Relaxed structures from a DFT study of Ag on Mg's site in MgZn3Se4 (P-43m)

They can include metastable forms and reference structures, such as a clean host or a free molecule. Learned potentials proposed many of the starting structures, and made any amorphous part.

A periodic cell (1 Ag, 5 Mg, 24 Se and 18 Zn atoms, charge +1, net moment 2 μB), relaxed in HSE06:
48
Lattice="-5.7376 -5.7376 5.7376 -5.7376 5.7376 5.7376 -5.7376 0 -11.4751" pbc="T T T"
Se -7.206 1.466 -7.188
Zn -8.589 -2.87 -5.79
Mg -5.74 -0.005 -5.721
Zn -8.591 2.894 -5.727
Se -9.998 -4.276 -4.282
Se -7.227 -1.483 -4.279
Se -10.008 1.5 -4.283
Zn -11.516 -2.88 -2.871
Zn -8.611 0.009 -2.881
Zn -2.888 -0.048 -2.88
Zn -11.448 2.911 -2.885
Zn -5.738 2.861 -2.857
Se -7.216 -4.27 -1.488
Se -10.005 -1.49 -1.496
Se -4.302 -1.461 -1.467
Se -15.659 -1.426 -1.525
Se -12.919 1.483 -1.502
Se -7.203 1.454 -1.462
Se -10.009 4.282 -1.453
Zn -8.608 -2.875 -0.003
Mg -11.461 0.005 -0.026
Mg -5.752 -0.003 0.023
Zn -8.603 2.859 -0.003
Se -9.998 -4.272 1.483
Se -12.911 -1.459 1.459
Se -7.207 -1.498 1.495
Se -1.547 -1.416 1.518
Se -10.003 1.455 1.459
Se -4.294 1.481 1.486
Se -7.199 4.285 1.451
Zn -5.692 -2.885 2.87
Zn -14.322 -0.052 2.875
Zn -8.6 0.007 2.876
Zn -2.927 0.038 2.922
Zn -11.473 2.859 2.85
Zn -5.752 2.912 2.874
Se -7.221 -4.275 4.285
Se -9.992 -1.476 4.275
Se -4.298 -1.465 4.296
Se -7.2 1.503 4.273
Mg -11.471 0.003 5.719
Mg -5.736 0.043 5.733
Zn -8.613 2.898 5.712
Ag -5.73 5.604 5.726
Zn -8.626 -2.864 5.78
Se -7.168 -1.467 7.169
Se -9.997 1.471 7.186
Zn -8.545 0.025 8.544

A periodic cell (1 Ag, 5 Mg, 24 Se and 18 Zn atoms, charge -1), relaxed in HSE06 with forces of up to 0.12 eV/Å left:
48
Lattice="-5.7376 -5.7376 5.7376 -5.7376 5.7376 5.7376 -5.7376 0 -11.4751" pbc="T T T"
Se -10.018 -1.467 -7.191
Se -7.189 1.451 -7.227
Mg -5.728 0.002 -5.765
Zn -8.613 2.865 -5.782
Zn -8.619 -2.878 -5.716
Se -7.183 -1.444 -4.276
Se -10.009 1.473 -4.277
Se -12.955 4.245 -4.256
Se -9.982 -4.241 -4.244
Zn -11.455 -2.873 -2.887
Zn -5.735 -2.857 -2.861
Zn -8.61 0.003 -2.878
Zn -2.852 0.027 -2.863
Zn -11.511 2.864 -2.88
Se -4.254 -1.469 -1.47
Se -10.016 -1.436 -1.452
Se -12.954 1.451 -1.451
Se -7.196 1.47 -1.47
Se -10.007 4.263 -1.482
Se -7.189 -4.265 -1.447
Zn -8.606 -2.851 -0.004
Mg -11.494 0.005 0.016
Mg -5.717 0.003 -0.019
Zn -8.606 2.874 -0.004
Se -10.02 -4.265 1.444
Se -7.196 -1.44 1.445
Se -4.256 1.453 1.443
Se -12.959 -1.469 1.464
Se -10.011 1.47 1.467
Se -7.206 4.26 1.475
Zn -2.856 -0.038 2.849
Zn -11.476 -2.857 2.854
Zn -5.754 -2.873 2.882
Zn -14.358 0.027 2.857
Zn -8.6 0.001 2.872
Zn -5.697 2.867 2.872
Se -7.228 -4.241 4.238
Se -4.251 4.244 4.249
Se -10.028 -1.446 4.271
Se -7.203 1.475 4.269
Ag -5.733 -5.723 5.733
Zn -8.589 -2.876 5.711
Mg -5.737 0.007 5.733
Mg -11.482 0 5.761
Zn -8.595 2.869 5.772
Se -7.189 -1.465 7.186
Se -10.02 1.455 7.217
Zn -8.617 -0.035 8.617

A periodic cell (1 Ag, 5 Mg, 24 Se and 18 Zn atoms, net moment 1 μB), relaxed in HSE06:
48
Lattice="-5.7376 -5.7376 5.7376 -5.7376 5.7376 5.7376 -5.7376 0 -11.4751" pbc="T T T"
Se -7.224 1.482 -7.2
Mg -5.768 -0.007 -5.754
Zn -8.62 -2.915 -5.736
Zn -8.612 2.926 -5.748
Se -7.223 -1.479 -4.282
Se -10.012 1.503 -4.289
Se -9.964 -4.318 -4.216
Zn -11.464 -2.902 -2.88
Zn -14.282 0.005 -2.925
Zn -8.616 0.008 -2.888
Zn -2.913 -0.015 -2.923
Zn -11.461 2.916 -2.886
Se -10.01 -1.464 -1.481
Se -4.292 -1.456 -1.48
Se -12.923 1.483 -1.494
Se -7.202 1.458 -1.475
Se -10.001 4.277 -1.452
Se -7.175 -4.265 -1.436
Zn -8.609 -2.864 -0.004
Mg -11.47 0.01 -0.013
Mg -5.748 -0.003 0.008
Zn -8.603 2.853 -0.004
Se -10.039 -4.268 1.432
Se -7.206 4.276 1.445
Se -12.924 -1.452 1.468
Se -7.203 -1.478 1.483
Se -1.523 -1.407 1.516
Se -10.005 1.46 1.47
Se -4.292 1.475 1.473
Zn -11.471 -2.87 2.866
Zn -5.739 -2.911 2.879
Zn -14.298 -0.012 2.914
Zn -8.596 0.006 2.882
Zn -2.927 0.023 2.915
Zn -11.481 2.863 2.862
Zn -5.73 2.92 2.871
Se -7.26 -4.32 4.22
Se -9.995 -1.473 4.277
Se -4.299 -1.496 4.298
Se -7.193 1.503 4.272
Zn -8.597 -2.905 5.731
Mg -5.734 0.024 5.73
Zn -8.595 2.921 5.72
Ag -5.735 5.732 5.732
Mg -11.445 0.002 5.751
Se -7.164 -1.494 7.164
Se -9.975 1.487 7.192
Se -9.95 -1.414 9.945

A periodic cell (1 Ag, 5 Mg, 24 Se and 18 Zn atoms, charge +3), relaxed in HSE06:
48
Lattice="-5.7376 -5.7376 5.7376 -5.7376 5.7376 5.7376 -5.7376 0 -11.4751" pbc="T T T"
Se -7.234 1.5 -7.178
Zn -8.61 -2.905 -5.795
Mg -5.778 -0.005 -5.716
Zn -8.592 2.929 -5.695
Se -10.007 -4.342 -4.279
Se -12.885 -1.488 -4.323
Se -7.256 -1.51 -4.28
Se -10.008 1.53 -4.282
Zn -11.512 -2.913 -2.881
Zn -2.917 -0.073 -2.911
Zn -8.614 0 -2.884
Zn -11.424 2.936 -2.877
Zn -5.738 2.854 -2.851
Se -15.638 -1.345 -1.558
Se -7.206 -4.272 -1.48
Se -9.998 -1.511 -1.506
Se -4.323 -1.451 -1.473
Se -7.21 1.446 -1.466
Se -12.916 1.505 -1.521
Se -10.009 4.297 -1.433
Zn -8.607 -2.884 -0.001
Mg -11.451 0.011 -0.046
Mg -5.763 0.004 0.044
Zn -8.605 2.85 -0.005
Se -7.202 4.298 1.431
Se -10.009 -4.275 1.478
Se -7.211 -1.518 1.51
Se -12.892 -1.444 1.468
Se -9.997 1.449 1.464
Se -4.297 1.507 1.506
Se -1.57 -1.341 1.553
Zn -11.476 2.852 2.845
Zn -5.691 -2.916 2.876
Zn -14.296 -0.07 2.906
Zn -8.597 -0.001 2.88
Zn -5.784 2.93 2.863
Zn -2.98 0.073 2.977
Se -7.209 -4.342 4.274
Se -9.965 -1.502 4.273
Se -4.318 -1.482 4.309
Se -7.199 1.529 4.275
Mg -11.435 0.001 5.715
Mg -5.733 0.048 5.734
Zn -8.608 2.931 5.69
Ag -5.733 5.545 5.729
Zn -8.602 -2.899 5.776
Se -9.969 1.499 7.177
Zn -8.485 0.057 8.484

A periodic cell (1 Ag, 5 Mg, 24 Se and 18 Zn atoms, charge +3), relaxed in HSE06:
48
Lattice="-5.7376 -5.7376 5.7376 -5.7376 5.7376 5.7376 -5.7376 0 -11.4751" pbc="T T T"
Se -7.226 1.499 -7.185
Zn -8.599 -2.876 -5.803
Mg -5.777 0.004 -5.712
Zn -8.571 2.915 -5.693
Se -10.008 -4.309 -4.289
Se -12.908 -1.468 -4.3
Se -7.251 -1.509 -4.272
Se -9.995 1.523 -4.277
Zn -11.52 -2.885 -2.875
Zn -2.902 -0.062 -2.906
Zn -8.613 -0.001 -2.887
Zn -11.401 2.907 -2.855
Zn -5.732 2.855 -2.852
Se -7.214 -4.276 -1.477
Se -9.996 -1.516 -1.509
Se -4.322 -1.453 -1.481
Se -15.657 -1.4 -1.548
Se -7.219 1.448 -1.464
Se -12.915 1.501 -1.509
Se -10.005 4.296 -1.435
Zn -8.605 -2.879 0.003
Mg -11.441 0.002 -0.049
Mg -5.765 0.001 0.043
Zn -8.6 2.856 -0.003
Se -7.21 4.294 1.435
Se -10.008 -4.277 1.485
Se -7.219 -1.514 1.507
Se -12.894 -1.448 1.479
Se -9.999 1.449 1.471
Se -4.294 1.501 1.497
Se -1.583 -1.45 1.566
Zn -11.487 2.854 2.839
Zn -5.788 2.913 2.842
Zn -5.685 -2.879 2.861
Zn -14.301 -0.058 2.89
Zn -8.592 -0.003 2.879
Zn -2.958 0.082 2.957
Se -7.195 -4.31 4.271
Se -9.961 -1.51 4.274
Se -4.297 -1.468 4.29
Se -7.205 1.522 4.263
Mg -11.435 0.002 5.704
Mg -5.732 0.042 5.732
Zn -8.634 2.905 5.665
Ag -5.748 5.584 5.748
Zn -8.602 -2.885 5.792
Se -9.98 1.498 7.178
Zn -8.51 0.072 8.507

A periodic cell (1 Ag, 5 Mg, 24 Se and 18 Zn atoms, charge +1), relaxed in HSE06:
48
Lattice="-5.7376 -5.7376 5.7376 -5.7376 5.7376 5.7376 -5.7376 0 -11.4751" pbc="T T T"
Se -7.257 1.504 -7.184
Zn -8.619 -2.939 -5.757
Mg -5.796 -0.009 -5.741
Zn -8.61 2.964 -5.706
Se -12.886 -1.521 -4.325
Se -7.248 -1.507 -4.284
Se -10.019 1.527 -4.294
Se -9.958 -4.39 -4.221
Zn -14.222 0.035 -2.971
Zn -2.952 -0.045 -2.955
Zn -11.476 -2.937 -2.881
Zn -8.623 0.008 -2.897
Zn -5.728 2.856 -2.859
Zn -11.436 2.957 -2.885
Se -10.003 -1.5 -1.504
Se -4.318 -1.442 -1.479
Se -7.211 1.449 -1.48
Se -12.9 1.5 -1.512
Se -7.165 -4.272 -1.433
Se -10.002 4.289 -1.43
Zn -8.607 -2.877 -0.002
Mg -11.441 0.004 -0.03
Mg -5.772 0.002 0.027
Zn -8.603 2.84 -0.004
Se -10.05 -4.274 1.427
Se -7.208 4.293 1.424
Se -7.208 -1.502 1.503
Se -12.892 -1.442 1.477
Se -1.545 -1.336 1.538
Se -9.999 1.45 1.473
Se -4.312 1.499 1.501
Zn -5.731 -2.94 2.872
Zn -14.259 -0.045 2.949
Zn -8.588 0.01 2.891
Zn -11.481 2.853 2.855
Zn -5.772 2.955 2.873
Zn -2.983 0.048 2.963
Se -7.254 -4.392 4.216
Se -9.965 -1.499 4.281
Se -4.323 -1.518 4.312
Se -7.186 1.524 4.287
Zn -8.593 -2.938 5.742
Mg -11.418 -0.003 5.737
Mg -5.735 0.037 5.736
Zn -8.595 2.961 5.698
Ag -5.735 5.688 5.734
Se -9.947 1.502 7.182
Se -9.928 -1.34 9.928

A periodic cell (1 Ag, 5 Mg, 24 Se and 18 Zn atoms, charge +1), relaxed in HSE06:
48
Lattice="-5.7376 -5.7376 5.7376 -5.7376 5.7376 5.7376 -5.7376 0 -11.4751" pbc="T T T"
Se -7.234 1.482 -7.189
Zn -8.584 -2.895 -5.788
Mg -5.773 -0.009 -5.735
Zn -8.583 2.925 -5.707
Se -9.944 -4.316 -4.257
Se -7.236 -1.495 -4.282
Se -10.011 1.518 -4.289
Zn -11.5 -2.915 -2.879
Zn -14.242 0.039 -2.949
Zn -8.622 0.009 -2.895
Zn -2.931 -0.047 -2.925
Zn -11.441 2.944 -2.896
Zn -5.727 2.854 -2.854
Se -7.189 -4.27 -1.458
Se -10.003 -1.504 -1.506
Se -4.317 -1.453 -1.481
Se -15.638 -1.388 -1.522
Se -7.214 1.45 -1.475
Se -12.893 1.499 -1.514
Se -10.003 4.286 -1.447
Zn -8.606 -2.876 -0.002
Mg -11.447 -0.001 -0.031
Mg -5.766 -0.003 0.027
Zn -8.603 2.847 -0.003
Se -7.207 4.289 1.443
Se -10.026 -4.272 1.451
Se -12.894 -1.454 1.476
Se -7.208 -1.507 1.505
Se -1.571 -1.383 1.515
Se -9.995 1.451 1.468
Se -4.317 1.498 1.504
Zn -11.481 2.853 2.848
Zn -5.708 -2.917 2.871
Zn -14.28 -0.051 2.92
Zn -8.589 0.01 2.889
Zn -2.965 0.047 2.941
Zn -5.767 2.944 2.885
Se -7.266 -4.318 4.254
Se -9.978 -1.487 4.278
Se -4.307 -1.496 4.299
Se -7.196 1.517 4.283
Mg -11.44 -0.003 5.731
Mg -5.735 0.034 5.735
Zn -8.622 2.925 5.698
Ag -5.734 5.638 5.732
Zn -8.627 -2.894 5.773
Se -7.165 -1.498 7.165
Se -9.971 1.482 7.185

A periodic cell (1 Ag, 5 Mg, 24 Se and 18 Zn atoms, charge +2, net moment 1 μB), relaxed in HSE06:
48
Lattice="-5.7376 -5.7376 5.7376 -5.7376 5.7376 5.7376 -5.7376 0 -11.4751" pbc="T T T"
Se -7.224 1.494 -7.182
Zn -8.593 -2.874 -5.783
Mg -5.761 0.003 -5.705
Zn -8.576 2.911 -5.676
Se -10.006 -4.315 -4.279
Se -12.912 -1.475 -4.298
Se -7.24 -1.495 -4.28
Se -10.001 1.502 -4.28
Zn -11.514 -2.879 -2.867
Zn -2.907 -0.068 -2.915
Zn -8.608 0.005 -2.881
Zn -11.391 2.901 -2.853
Zn -5.729 2.856 -2.849
Se -7.212 -4.265 -1.485
Se -9.999 -1.502 -1.505
Se -15.673 -1.411 -1.534
Se -4.316 -1.449 -1.478
Se -12.917 1.495 -1.501
Se -7.212 1.46 -1.475
Se -10.007 4.297 -1.435
Zn -8.606 -2.876 -0.004
Mg -11.433 0.004 -0.028
Mg -5.773 0.004 0.022
Zn -8.602 2.848 -0.005
Se -7.199 4.298 1.427
Se -9.999 -4.265 1.479
Se -7.21 -1.501 1.493
Se -12.892 -1.446 1.469
Se -9.994 1.462 1.468
Se -4.296 1.495 1.493
Se -1.575 -1.46 1.564
Zn -11.481 2.854 2.842
Zn -5.802 2.909 2.842
Zn -5.701 -2.877 2.853
Zn -14.297 -0.066 2.902
Zn -8.599 0.005 2.872
Zn -2.955 0.074 2.953
Se -7.203 -4.314 4.268
Se -9.965 -1.495 4.274
Se -4.3 -1.48 4.293
Se -7.199 1.502 4.266
Mg -11.449 0.003 5.695
Mg -5.735 0.046 5.735
Zn -8.629 2.9 5.653
Zn -8.611 -2.877 5.781
Ag -5.751 5.597 5.751
Se -9.984 1.494 7.178
Zn -8.52 0.061 8.518

A periodic cell (1 Ag, 5 Mg, 24 Se and 18 Zn atoms, charge +2, net moment 3 μB), relaxed in HSE06:
48
Lattice="-5.7376 -5.7376 5.7376 -5.7376 5.7376 5.7376 -5.7376 0 -11.4751" pbc="T T T"
Se -7.213 1.484 -7.189
Zn -8.579 -2.845 -5.793
Mg -5.745 0.003 -5.71
Zn -8.581 2.866 -5.667
Se -9.983 -4.248 -4.252
Se -12.946 -1.458 -4.264
Se -7.224 -1.485 -4.276
Se -9.998 1.461 -4.266
Zn -2.902 -0.058 -2.903
Zn -8.594 -0.007 -2.866
Zn -11.397 2.866 -2.85
Zn -5.731 2.854 -2.854
Zn -11.518 -2.847 -2.847
Se -7.21 -4.264 -1.491
Se -15.713 -1.484 -1.497
Se -9.995 -1.491 -1.485
Se -4.3 -1.457 -1.471
Se -12.927 1.484 -1.487
Se -7.209 1.467 -1.469
Se -10.012 4.291 -1.452
Zn -8.602 -2.883 -0.005
Mg -11.445 0.001 -0.017
Mg -5.765 0.001 0.011
Ag -0.006 -0.004 0.006
Zn -8.604 2.859 -0.006
Se -7.198 4.29 1.445
Se -9.997 -4.264 1.479
Se -12.91 -1.459 1.464
Se -7.212 -1.493 1.479
Se -1.505 -1.492 1.497
Se -9.995 1.467 1.461
Se -4.286 1.484 1.483
Zn -5.69 -2.848 2.84
Zn -11.475 2.856 2.843
Zn -5.813 2.867 2.844
Zn -14.306 -0.059 2.893
Zn -8.612 -0.009 2.857
Zn -2.898 0.058 2.899
Se -7.227 -4.249 4.246
Se -9.985 -1.486 4.267
Se -4.268 -1.461 4.261
Se -7.211 1.461 4.261
Mg -11.464 0.002 5.702
Mg -5.737 0.019 5.737
Zn -8.63 2.865 5.659
Zn -8.63 -2.845 5.785
Se -9.998 1.483 7.185
Zn -8.576 0.063 8.571

The host's own cell (MgZn3Se4), relaxed in DD-RSH-CAM with the lattice held:
{"group": "P-43m", "cell": {"a": 5.738}, "sites": [["Mg", "1a", 0, 0, 0], ["Se", "4e", 0.2544, 0.2544, 0.2544], ["Zn", "3c", 0, 0.5, 0.5]]}

A periodic cell (1 Ag, 5 Mg, 24 Se and 18 Zn atoms, charge +3), relaxed in DD-RSH-CAM with forces of up to 0.12 eV/Å left:
48
Lattice="-5.7376 -5.7376 5.7376 -5.7376 5.7376 5.7376 -5.7376 0 -11.4751" pbc="T T T"
Se -7.225 1.492 -7.165
Zn -8.604 -2.903 -5.8
Mg -5.778 -0.008 -5.713
Zn -8.59 2.928 -5.691
Se -9.999 -4.344 -4.273
Se -12.873 -1.485 -4.334
Se -7.251 -1.504 -4.284
Se -10.015 1.524 -4.288
Zn -11.516 -2.912 -2.875
Zn -2.925 -0.082 -2.919
Zn -8.615 0.005 -2.886
Zn -11.421 2.936 -2.876
Zn -5.739 2.854 -2.849
Se -15.623 -1.341 -1.571
Se -7.195 -4.275 -1.472
Se -10.003 -1.503 -1.501
Se -4.335 -1.445 -1.465
Se -7.203 1.439 -1.457
Se -12.904 1.497 -1.514
Se -10.016 4.304 -1.421
Zn -8.607 -2.884 -0.001
Mg -11.448 0.009 -0.046
Mg -5.766 0.002 0.044
Zn -8.605 2.849 -0.004
Se -7.194 4.305 1.419
Se -10.019 -4.278 1.47
Se -7.206 -1.511 1.505
Se -12.879 -1.437 1.46
Se -10.004 1.441 1.454
Se -4.31 1.499 1.499
Se -1.586 -1.337 1.566
Zn -11.475 2.852 2.843
Zn -5.685 -2.915 2.871
Zn -14.288 -0.078 2.914
Zn -8.595 0.004 2.882
Zn -5.787 2.931 2.861
Zn -2.993 0.085 2.992
Se -7.217 -4.345 4.268
Se -9.971 -1.495 4.277
Se -4.329 -1.479 4.319
Se -7.192 1.523 4.281
Mg -11.435 -0.002 5.712
Mg -5.733 0.051 5.734
Zn -8.611 2.93 5.685
Ag -5.734 5.532 5.73
Zn -8.608 -2.897 5.781
Se -9.977 1.491 7.164
Zn -8.471 0.067 8.47

A periodic cell (1 Ag, 5 Mg, 24 Se and 18 Zn atoms, charge +1, net moment 2 μB), relaxed in DD-RSH-CAM:
48
Lattice="-5.7376 -5.7376 5.7376 -5.7376 5.7376 5.7376 -5.7376 0 -11.4751" pbc="T T T"
Se -7.198 1.456 -7.175
Zn -8.58 -2.865 -5.8
Mg -5.739 -0.007 -5.716
Zn -8.588 2.892 -5.725
Se -9.992 -4.267 -4.273
Se -7.222 -1.479 -4.282
Se -10.012 1.493 -4.288
Zn -11.525 -2.873 -2.861
Zn -2.895 -0.057 -2.886
Zn -8.61 0.011 -2.88
Zn -11.445 2.91 -2.883
Zn -5.739 2.86 -2.855
Se -7.211 -4.275 -1.483
Se -10.009 -1.484 -1.491
Se -4.312 -1.456 -1.459
Se -15.648 -1.428 -1.536
Se -7.197 1.447 -1.455
Se -12.907 1.475 -1.497
Se -10.016 4.288 -1.443
Zn -8.608 -2.875 -0.003
Mg -11.458 0.003 -0.027
Mg -5.757 -0.006 0.023
Zn -8.603 2.857 -0.003
Se -7.191 4.291 1.44
Se -10.004 -4.277 1.478
Se -12.901 -1.454 1.451
Se -7.203 -1.494 1.491
Se -1.559 -1.417 1.529
Se -10.009 1.449 1.452
Se -4.306 1.472 1.479
Zn -11.472 2.858 2.849
Zn -5.683 -2.879 2.862
Zn -14.315 -0.061 2.881
Zn -8.6 0.01 2.876
Zn -2.935 0.047 2.931
Zn -5.754 2.911 2.872
Se -7.229 -4.267 4.279
Se -9.997 -1.47 4.278
Se -4.307 -1.458 4.305
Se -7.194 1.496 4.277
Mg -11.472 0.002 5.715
Mg -5.736 0.047 5.733
Zn -8.616 2.896 5.708
Ag -5.73 5.596 5.725
Zn -8.636 -2.857 5.789
Se -7.159 -1.46 7.159
Se -10.003 1.463 7.173
Zn -8.538 0.032 8.536

A periodic cell (1 Ag, 5 Mg, 24 Se and 18 Zn atoms, charge -1), relaxed in DD-RSH-CAM:
48
Lattice="-5.7376 -5.7376 5.7376 -5.7376 5.7376 5.7376 -5.7376 0 -11.4751" pbc="T T T"
Se -10.015 -1.454 -7.193
Se -7.184 1.452 -7.21
Mg -5.731 -0.002 -5.759
Zn -8.612 2.868 -5.777
Ag -11.469 -5.725 -5.741
Zn -8.612 -2.869 -5.72
Se -7.178 -1.445 -4.273
Se -10.009 1.462 -4.278
Se -9.969 -4.228 -4.233
Zn -11.462 -2.867 -2.884
Zn -5.736 -2.862 -2.858
Zn -8.608 -0.003 -2.875
Zn -2.854 0.028 -2.872
Zn -11.502 2.867 -2.88
Se -4.262 -1.461 -1.469
Se -7.192 1.463 -1.468
Se -10.008 4.264 -1.466
Se -7.189 -4.271 -1.447
Se -10.016 -1.44 -1.449
Se -12.939 1.454 -1.447
Zn -8.603 -2.853 -0.004
Mg -11.491 0.001 0.012
Mg -5.723 0.002 -0.016
Zn -8.605 2.867 -0.002
Se -10.023 -4.268 1.437
Se -7.195 -1.439 1.446
Se -4.271 1.45 1.444
Se -12.948 -1.464 1.464
Se -10.021 1.463 1.462
Se -7.205 4.27 1.459
Zn -2.85 -0.03 2.848
Zn -11.473 -2.861 2.855
Zn -5.748 -2.866 2.879
Zn -14.359 0.02 2.864
Zn -8.604 -0.001 2.869
Zn -5.707 2.874 2.868
Se -7.236 -4.23 4.23
Se -4.241 4.238 4.237
Se -10.03 -1.444 4.271
Se -7.197 1.462 4.269
Zn -8.598 -2.875 5.715
Mg -5.737 0.003 5.735
Mg -11.48 0 5.753
Zn -8.599 2.863 5.763
Se -7.195 -1.457 7.186
Se -10.027 1.452 7.205
Se -7.229 4.232 7.225
Zn -8.617 -0.023 8.617

A periodic cell (1 Ag, 5 Mg, 24 Se and 18 Zn atoms, net moment 1 μB), relaxed in DD-RSH-CAM:
48
Lattice="-5.7376 -5.7376 5.7376 -5.7376 5.7376 5.7376 -5.7376 0 -11.4751" pbc="T T T"
Se -7.216 1.476 -7.19
Mg -5.768 -0.008 -5.753
Zn -8.618 -2.915 -5.735
Zn -8.609 2.924 -5.747
Se -7.217 -1.473 -4.287
Se -10.016 1.495 -4.295
Se -9.959 -4.317 -4.205
Zn -11.465 -2.898 -2.874
Zn -14.275 0.01 -2.931
Zn -8.616 0.009 -2.888
Zn -2.92 -0.018 -2.931
Zn -11.455 2.915 -2.885
Se -10.015 -1.455 -1.472
Se -4.302 -1.45 -1.476
Se -12.914 1.479 -1.489
Se -7.197 1.451 -1.47
Se -7.166 -4.269 -1.427
Se -10.006 4.282 -1.443
Zn -8.609 -2.863 -0.004
Mg -11.47 0.011 -0.013
Mg -5.751 -0.004 0.007
Zn -8.603 2.851 -0.004
Se -10.047 -4.272 1.424
Se -7.2 4.281 1.436
Se -7.198 -1.473 1.477
Se -12.915 -1.447 1.463
Se -1.534 -1.407 1.525
Se -10.011 1.454 1.464
Se -4.303 1.468 1.464
Zn -11.471 -2.87 2.868
Zn -5.739 -2.911 2.877
Zn -14.29 -0.013 2.921
Zn -8.596 0.007 2.882
Zn -2.936 0.033 2.923
Zn -11.482 2.863 2.86
Zn -5.731 2.918 2.868
Se -7.271 -4.321 4.216
Se -10.002 -1.466 4.282
Se -4.305 -1.492 4.304
Se -7.186 1.495 4.276
Zn -8.602 -2.902 5.734
Mg -5.733 0.024 5.729
Zn -8.598 2.918 5.713
Ag -5.734 5.728 5.732
Mg -11.444 0.002 5.751
Se -7.155 -1.489 7.156
Se -9.979 1.483 7.185
Se -9.942 -1.419 9.936

A periodic cell (1 Ag, 5 Mg, 24 Se and 18 Zn atoms, charge +1), relaxed in DD-RSH-CAM:
48
Lattice="-5.7376 -5.7376 5.7376 -5.7376 5.7376 5.7376 -5.7376 0 -11.4751" pbc="T T T"
Se -7.251 1.499 -7.174
Zn -8.616 -2.939 -5.759
Mg -5.797 -0.009 -5.74
Zn -8.608 2.964 -5.702
Se -12.876 -1.52 -4.334
Se -7.243 -1.5 -4.29
Se -10.024 1.519 -4.3
Se -9.95 -4.396 -4.212
Zn -14.21 0.045 -2.983
Zn -2.963 -0.05 -2.965
Zn -11.476 -2.936 -2.876
Zn -8.623 0.01 -2.897
Zn -5.728 2.856 -2.857
Zn -11.432 2.957 -2.884
Se -10.008 -1.492 -1.499
Se -4.328 -1.436 -1.472
Se -7.206 1.443 -1.474
Se -12.889 1.495 -1.505
Se -7.154 -4.274 -1.423
Se -10.009 4.296 -1.419
Zn -8.607 -2.876 -0.002
Mg -11.439 0.004 -0.03
Mg -5.775 0.002 0.027
Zn -8.603 2.839 -0.003
Se -10.06 -4.276 1.418
Se -7.201 4.299 1.414
Se -7.203 -1.495 1.497
Se -12.882 -1.436 1.47
Se -10.005 1.444 1.467
Se -4.323 1.494 1.494
Se -1.557 -1.333 1.551
Zn -5.731 -2.94 2.868
Zn -8.588 0.012 2.89
Zn -11.481 2.854 2.853
Zn -5.776 2.955 2.872
Zn -14.248 -0.049 2.959
Zn -2.995 0.058 2.975
Se -7.262 -4.398 4.208
Se -9.97 -1.492 4.286
Se -4.332 -1.516 4.321
Se -7.18 1.516 4.293
Zn -8.596 -2.938 5.743
Mg -11.416 -0.003 5.736
Mg -5.735 0.037 5.736
Zn -8.597 2.961 5.693
Ag -5.736 5.681 5.734
Se -9.953 1.497 7.173
Se -9.916 -1.338 9.917

A periodic cell (1 Ag, 5 Mg, 24 Se and 18 Zn atoms, charge +1), relaxed in DD-RSH-CAM:
48
Lattice="-5.7376 -5.7376 5.7376 -5.7376 5.7376 5.7376 -5.7376 0 -11.4751" pbc="T T T"
Se -7.217 1.463 -7.188
Zn -8.568 -2.88 -5.8
Mg -5.764 -0.009 -5.734
Zn -8.567 2.909 -5.704
Se -9.922 -4.304 -4.268
Se -7.224 -1.48 -4.291
Se -10.013 1.505 -4.298
Zn -11.505 -2.912 -2.882
Zn -2.938 -0.053 -2.925
Zn -14.24 0.044 -2.941
Zn -8.623 0.008 -2.895
Zn -11.439 2.945 -2.908
Zn -5.724 2.853 -2.848
Se -7.183 -4.272 -1.453
Se -10.011 -1.501 -1.503
Se -15.626 -1.396 -1.5
Se -4.331 -1.45 -1.473
Se -7.21 1.442 -1.466
Se -12.874 1.495 -1.509
Se -10.012 4.292 -1.446
Zn -8.606 -2.874 -0.002
Mg -11.443 -0.003 -0.033
Mg -5.77 -0.004 0.028
Zn -8.603 2.85 -0.003
Se -10.032 -4.274 1.445
Se -7.198 4.296 1.442
Se -12.879 -1.452 1.469
Se -7.2 -1.503 1.5
Se -1.584 -1.394 1.494
Se -10 1.443 1.459
Se -4.336 1.495 1.499
Zn -11.483 2.852 2.843
Zn -5.704 -2.915 2.875
Zn -14.272 -0.059 2.921
Zn -8.588 0.009 2.888
Zn -2.967 0.051 2.933
Zn -5.769 2.945 2.898
Se -7.286 -4.307 4.266
Se -9.99 -1.472 4.286
Se -4.31 -1.486 4.302
Se -7.193 1.503 4.292
Mg -11.449 -0.003 5.73
Mg -5.735 0.032 5.735
Zn -8.64 2.908 5.695
Ag -5.734 5.655 5.733
Zn -8.644 -2.88 5.784
Se -7.163 -1.488 7.161
Se -9.988 1.463 7.184

A periodic cell (1 Ag, 5 Mg, 24 Se and 18 Zn atoms, charge +3, net moment 2 μB), relaxed in DD-RSH-CAM:
48
Lattice="-5.7376 -5.7376 5.7376 -5.7376 5.7376 5.7376 -5.7376 0 -11.4751" pbc="T T T"
Se -7.213 1.485 -7.18
Zn -8.574 -2.846 -5.818
Mg -5.767 0.004 -5.721
Zn -8.58 2.868 -5.674
Se -7.224 -1.494 -4.271
Se -10.003 1.463 -4.277
Se -9.973 -4.238 -4.248
Zn -2.91 -0.06 -2.907
Zn -8.601 -0.009 -2.884
Zn -11.389 2.864 -2.853
Zn -5.735 2.86 -2.865
Zn -11.536 -2.85 -2.848
Se -7.2 -4.283 -1.47
Se -10.001 -1.498 -1.482
Se -4.313 -1.451 -1.462
Se -7.218 1.445 -1.453
Se -12.908 1.485 -1.489
Se -10.022 4.295 -1.437
Zn -8.599 -2.882 -0.002
Mg -11.45 0.003 -0.041
Mg -5.757 0.001 0.028
Ag -0.005 -0.003 0.005
Zn -8.603 2.876 -0.009
Se -7.205 4.29 1.439
Se -10.021 -4.281 1.474
Se -12.904 -1.451 1.468
Se -7.215 -1.499 1.483
Se -1.515 -1.494 1.51
Se -10.007 1.442 1.464
Se -4.3 1.484 1.48
Zn -5.664 -2.847 2.834
Zn -11.471 2.864 2.849
Zn -5.81 2.865 2.845
Zn -14.301 -0.059 2.901
Zn -8.598 -0.011 2.866
Zn -2.91 0.076 2.907
Se -7.228 -4.238 4.235
Se -9.993 -1.496 4.278
Se -4.27 -1.446 4.266
Se -7.205 1.46 4.27
Mg -11.442 0.003 5.716
Mg -5.735 0.002 5.734
Zn -8.63 2.866 5.654
Zn -8.627 -2.853 5.805
Se -7.199 -1.449 7.201
Se -9.994 1.482 7.172
Zn -8.556 0.079 8.556
Se -9.965 -1.472 9.965
